TaBGe2 in R3m, No. 160, constrained to the VBGe2 lattice / PBE / density of states within about 0.2 eV of the Fermi energy 0.276 states/eV per atom / Fermi-surface average of vF 7.755 10⁵ m/s
AlBNAs in R3m / r²SCAN+rVV10 / density of states within about 0.2 eV of the Fermi energy 0.141 states/eV per atom
Cu2PdSn in Fm-3m, No. 225 / rSCAN / density of states within about 0.2 eV of the Fermi energy 0.309 states/eV per atom / Fermi-surface average of vF 10.45 10⁵ m/s
ordered W0.6Mo0.4 in Fmmm, No. 69 / AM05 / density of states within about 0.2 eV of the Fermi energy 0.531 states/eV per atom
RuNiGeSi in Pm, No. 6 / LDA (remark: doubtful) / density of states within about 0.2 eV of the Fermi energy 0.270 states/eV per atom
WP in P-6m2, No. 187, P = 2.5 GPa / RPBE / density of states within about 0.2 eV of the Fermi energy 0.370 states/eV per atom / Fermi-surface average of vF 6.994 10⁵ m/s
LaCoO2S in Pmm2 / rev-vdW-DF2 / density of states within about 0.2 eV of the Fermi energy 0.609 states/eV per atom / spin polarisation near the Fermi level -9.91 % / maximum site-projected spin moment 0.164 μB
Fe4Ni in I4/mmm / revPBE / density of states within about 0.2 eV of the Fermi energy 0.785 states/eV per atom / spin polarisation near the Fermi level -38.08 % / maximum site-projected spin moment 2.538 μB